r2SCAN+rVV10 gives the yttrium bismuth sulfide YBiS in P4/nmm a 4d orbital population per Y atom (occupied states) of 1.8, a 6s orbital population per Bi atom (occupied states) of 1.8, an E_F-referenced center of mass of the occupied Bi 6s partial DOS of -10.73 eV, a 6p orbital population per Bi atom (occupied states) of 3.4, an E_F-referenced center of mass of the occupied Bi 6p partial DOS of -2.31 eV and a 3p orbital population per S atom (occupied states) of 4.7.
r2SCAN+rVV10 predicts that the rubidium cadmium indium chloride RbCdIn2Cl5 in I4/mcm has a 4p orbital population per Rb atom (occupied states) of 6.0, a rubidium 4p band centre (filled states only, valence band top at zero) of -10.39 eV, a 4d orbital population per Cd atom (occupied states) of 10, a cadmium 4d band centre (filled states only, valence band top at zero) of -8.72 eV, a 5s orbital population per In atom (occupied states) of 1.8 and an indium 5s band centre (filled states only, valence band top at zero) of -2.59 eV.
r²SCAN gives HfZrTiNi3PdAs4 in Pm a 5d orbital population per Hf atom (occupied states) of 3.2, an E_F-referenced center of mass of the occupied Hf 5d partial DOS of -3.41 eV, a 4d orbital population per Zr atom (occupied states) of 3.2, an E_F-referenced center of mass of the occupied Zr 4d partial DOS of -3.05 eV, a 3d orbital population per Ti atom (occupied states) of 2.9 and an E_F-referenced center of mass of the occupied Ti 3d partial DOS of -2.27 eV.
r²SCAN predicts that intermetallic LaCoCu in P2_1/c has a 3d orbital population per Cu atom (occupied states) of 9.7 and an E_F-referenced center of mass of the occupied Cu 3d partial DOS of -3.06 eV.
r²SCAN gives intermetallic CaAu2Zn6 in P4/mmm a 5d orbital population per Au atom (occupied states) of 9.8, an E_F-referenced center of mass of the occupied Au 5d partial DOS of -4.93 eV, a 3d orbital population per Zn atom (occupied states) of 10 and an E_F-referenced center of mass of the occupied Zn 3d partial DOS of -7.75 eV.
r²SCAN predicts that the barium copper aluminum silicide Ba2CuAl4Si3 in P-4m2 has a 5p orbital population per Ba atom (occupied states) of 5.9, an E_F-referenced center of mass of the occupied Ba 5p partial DOS of -13.76 eV, a 3d orbital population per Cu atom (occupied states) of 9.7, an E_F-referenced center of mass of the occupied Cu 3d partial DOS of -3.28 eV, a 3p orbital population per Al atom (occupied states) of 2.3 and an E_F-referenced center of mass of the occupied Al 3p partial DOS of -3.99 eV.
r²SCAN predicts that Hf2TiNi3PdAs4 in Pm has a 4d orbital population per Pd atom (occupied states) of 9.1, an E_F-referenced center of mass of the occupied Pd 4d partial DOS of -4.16 eV, a 4s orbital population per As atom (occupied states) of 1.6, an E_F-referenced center of mass of the occupied As 4s partial DOS of -12.27 eV, a 4p orbital population per As atom (occupied states) of 3.8 and an E_F-referenced center of mass of the occupied As 4p partial DOS of -4.48 eV.
r2SCAN+rVV10 gives the silver gallium selenide AgGa2Se4 in P-42m a 4d orbital population per Ag atom (occupied states) of 9.7, an E_F-referenced center of mass of the occupied Ag 4d partial DOS of -3.67 eV, a 4s orbital population per Ga atom (occupied states) of 1.0, an E_F-referenced center of mass of the occupied Ga 4s partial DOS of -7.37 eV, a 4p orbital population per Ga atom (occupied states) of 1.7 and a 4p orbital population per Se atom (occupied states) of 4.5.
r2SCAN+rVV10 predicts that C4H12I3O2S2Tl in C2/c has a 6s orbital population per Tl atom (occupied states) of 1.2, a thallium 6s band centre (filled states only, valence band top at zero) of -5.71 eV, a 6p orbital population per Tl atom (occupied states) of 1.3, a thallium 6p band centre (filled states only, valence band top at zero) of -4.53 eV, a 1s orbital population per H atom (occupied states) of 0.6 and a hydrogen 1s band centre (filled states only, valence band top at zero) of -5.13 eV.
r²SCAN gives PaRuIn in C2/m a 5s orbital population per In atom (occupied states) of 1.0, an E_F-referenced center of mass of the occupied In 5s partial DOS of -6.17 eV, a 5p orbital population per In atom (occupied states) of 2.0 and an E_F-referenced center of mass of the occupied In 5p partial DOS of -2.69 eV.
r²SCAN gives intermetallic Ca2Ir2InSn3 in Cm a 5d orbital population per Ir atom (occupied states) of 8.3, an E_F-referenced center of mass of the occupied Ir 5d partial DOS of -2.52 eV, a 5s orbital population per In atom (occupied states) of 1.3, an E_F-referenced center of mass of the occupied In 5s partial DOS of -5.80 eV, a 5p orbital population per In atom (occupied states) of 2.4 and an E_F-referenced center of mass of the occupied In 5p partial DOS of -3.00 eV.
r²SCAN predicts that Y2Pd4ZnGa3 in P-4m2 has a 4d orbital population per Y atom (occupied states) of 1.9, an E_F-referenced center of mass of the occupied Y 4d partial DOS of -2.50 eV, a 4d orbital population per Pd atom (occupied states) of 9.3, an E_F-referenced center of mass of the occupied Pd 4d partial DOS of -3.62 eV, a 3d orbital population per Zn atom (occupied states) of 10 and an E_F-referenced center of mass of the occupied Zn 3d partial DOS of -7.39 eV.
r²SCAN predicts that Sr2Zn4Ge3Si in P-4m2 has a 3p orbital population per Si atom (occupied states) of 3.4 and an E_F-referenced center of mass of the occupied Si 3p partial DOS of -3.17 eV.
r²SCAN predicts that intermetallic Ba5Ga2Sn in I4/mcm has a 5s orbital population per Sn atom (occupied states) of 1.7, an E_F-referenced center of mass of the occupied Sn 5s partial DOS of -6.42 eV, a 5p orbital population per Sn atom (occupied states) of 4.3 and an E_F-referenced center of mass of the occupied Sn 5p partial DOS of -1.07 eV.
r²SCAN predicts that the calcium scandium rhodium boride Ca2ScRh5B2 in P4/mbm has a 3d orbital population per Sc atom (occupied states) of 1.7, an E_F-referenced center of mass of the occupied Sc 3d partial DOS of -1.99 eV, a 4d orbital population per Rh atom (occupied states) of 8.4, an E_F-referenced center of mass of the occupied Rh 4d partial DOS of -2.56 eV, a 2p orbital population per B atom (occupied states) of 2.4 and an E_F-referenced center of mass of the occupied B 2p partial DOS of -4.07 eV.
r2SCAN+rVV10 gives LiTl2EuCl6 in P21/c a 6s orbital population per Tl atom (occupied states) of 1.9, a thallium 6s band centre (filled states only, valence band top at zero) of -2.66 eV, a 6p orbital population per Tl atom (occupied states) of 0.7, a 5d orbital population per Eu atom (occupied states) of 1.7, a 4f orbital population per Eu atom (occupied states) of 6.3 and a europium 4f band centre (filled states only, valence band top at zero) of -1.14 eV.
r2SCAN+rVV10 predicts that Tl2Sc2SnSe6 in C2/m has a 6s orbital population per Tl atom (occupied states) of 1.9, a thallium 6s band centre (filled states only, valence band top at zero) of -4.76 eV, a 6p orbital population per Tl atom (occupied states) of 0.9, a 3d orbital population per Sc atom (occupied states) of 1.6, a 5s orbital population per Sn atom (occupied states) of 1.2 and a tin 5s band centre (filled states only, valence band top at zero) of -8.12 eV.
r2SCAN+rVV10 predicts that Sc(OH)2Cl in P2_1/m has a 3p orbital population per Cl atom (occupied states) of 5.5 and a chlorine 3p band centre (filled states only, valence band top at zero) of -1.55 eV.
r²SCAN predicts that ZrNbSi in Pnma has a 4d orbital population per Zr atom (occupied states) of 3.0, an E_F-referenced center of mass of the occupied Zr 4d partial DOS of -1.72 eV, a 4d orbital population per Nb atom (occupied states) of 4.3, an E_F-referenced center of mass of the occupied Nb 4d partial DOS of -1.76 eV, a 3p orbital population per Si atom (occupied states) of 3.0 and an E_F-referenced center of mass of the occupied Si 3p partial DOS of -2.74 eV.
r2SCAN+rVV10 predicts that beta-NaOH·4H2O has a 2p orbital population per O atom (occupied states) of 5.1, an oxygen 2p band centre (filled states only, valence band top at zero) of -2.70 eV, a 1s orbital population per H atom (occupied states) of 0.4 and a hydrogen 1s band centre (filled states only, valence band top at zero) of -5.98 eV.
r2SCAN+U predicts that the potassium chromium tin oxide KCrSnO4 in Pm has a 3p orbital population per K atom (occupied states) of 6.0, a potassium 3p band centre (filled states only, valence band top at zero) of -12.54 eV, a 3d orbital population per Cr atom (occupied states) of 4.1, a chromium 3d band centre (filled states only, valence band top at zero) of -1.78 eV, a 5s orbital population per Sn atom (occupied states) of 0.7 and a tin 5s band centre (filled states only, valence band top at zero) of -6.54 eV.
r2SCAN+rVV10 predicts that the cesium potassium silver bromide Cs2KAg2Br7 in I4/mmm has a 5p orbital population per Cs atom (occupied states) of 6.0, an E_F-referenced center of mass of the occupied Cs 5p partial DOS of -7.26 eV, a 3p orbital population per K atom (occupied states) of 6.0, an E_F-referenced center of mass of the occupied K 3p partial DOS of -12.90 eV, a 4d orbital population per Ag atom (occupied states) of 9.6 and an E_F-referenced center of mass of the occupied Ag 4d partial DOS of -3.77 eV.
r²SCAN gives Ti6PtBi2 in P-62m a 3d orbital population per Ti atom (occupied states) of 3.0, an E_F-referenced center of mass of the occupied Ti 3d partial DOS of -1.54 eV, a 5d orbital population per Pt atom (occupied states) of 8.7, an E_F-referenced center of mass of the occupied Pt 5d partial DOS of -4.62 eV, a 6s orbital population per Bi atom (occupied states) of 1.6 and an E_F-referenced center of mass of the occupied Bi 6s partial DOS of -12.04 eV.
r2SCAN+rVV10 predicts that C15H9NO6 in P-1 has a 2p orbital population per N atom (occupied states) of 1.9 and a nitrogen 2p band centre (filled states only, valence band top at zero) of -8.48 eV.
r²SCAN predicts that Mg4Pt2AlGe in P-6m2 has a 5d orbital population per Pt atom (occupied states) of 9.2, an E_F-referenced center of mass of the occupied Pt 5d partial DOS of -4.16 eV, a 3p orbital population per Al atom (occupied states) of 3.0, an E_F-referenced center of mass of the occupied Al 3p partial DOS of -3.15 eV, a 4s orbital population per Ge atom (occupied states) of 1.6 and an E_F-referenced center of mass of the occupied Ge 4s partial DOS of -9.28 eV.
r²SCAN gives ordered Mg0.5Zn1.5Au in Immm a 5d orbital population per Au atom (occupied states) of 9.8, an E_F-referenced center of mass of the occupied Au 5d partial DOS of -5.19 eV, a 3d orbital population per Zn atom (occupied states) of 10 and an E_F-referenced center of mass of the occupied Zn 3d partial DOS of -7.63 eV.
r²SCAN gives the cobalt silicide CoSi4 in P3_121 a 3d orbital population per Co atom (occupied states) of 8.0, an E_F-referenced center of mass of the occupied Co 3d partial DOS of -2.86 eV, a 3p orbital population per Si atom (occupied states) of 2.7 and an E_F-referenced center of mass of the occupied Si 3p partial DOS of -4.93 eV.
r²SCAN predicts that LiVMoO6 in Cm has a 3d orbital population per V atom (occupied states) of 2.9, a vanadium 3d band centre (filled states only, valence band top at zero) of -2.81 eV, a 4d orbital population per Mo atom (occupied states) of 3.3, a molybdenum 4d band centre (filled states only, valence band top at zero) of -4.17 eV, a 2p orbital population per O atom (occupied states) of 4.7 and an oxygen 2p band centre (filled states only, valence band top at zero) of -2.21 eV.
r²SCAN predicts that intermetallic MnNiCu2 in I-4m2 has a 3d orbital population per Mn atom (occupied states) of 5.7, an E_F-referenced center of mass of the occupied Mn 3d partial DOS of -2.92 eV, a 3d orbital population per Ni atom (occupied states) of 8.9, an E_F-referenced center of mass of the occupied Ni 3d partial DOS of -1.74 eV, a 3d orbital population per Cu atom (occupied states) of 9.7 and an E_F-referenced center of mass of the occupied Cu 3d partial DOS of -3.26 eV.
r²SCAN predicts that intermetallic Y2Co2AlSn3 in Cm has a 4d orbital population per Y atom (occupied states) of 2.2, an E_F-referenced center of mass of the occupied Y 4d partial DOS of -2.52 eV, a 3d orbital population per Co atom (occupied states) of 8.1, an E_F-referenced center of mass of the occupied Co 3d partial DOS of -1.48 eV, a 3p orbital population per Al atom (occupied states) of 2.2 and an E_F-referenced center of mass of the occupied Al 3p partial DOS of -3.21 eV.
r²SCAN gives Mn4SbSe8 in R-3m a 3d orbital population per Mn atom (occupied states) of 5.3, an E_F-referenced center of mass of the occupied Mn 3d partial DOS of -3.67 eV, a 5s orbital population per Sb atom (occupied states) of 1.9, an E_F-referenced center of mass of the occupied Sb 5s partial DOS of -9.09 eV, a 5p orbital population per Sb atom (occupied states) of 2.4 and a 4p orbital population per Se atom (occupied states) of 4.6.
r2SCAN+rVV10 predicts that C10H4Fe2O7S in P-1 has a 2p orbital population per O atom (occupied states) of 4.4, an oxygen 2p band centre (filled states only, valence band top at zero) of -5.83 eV, a 3p orbital population per S atom (occupied states) of 4.2 and a sulfur 3p band centre (filled states only, valence band top at zero) of -2.81 eV.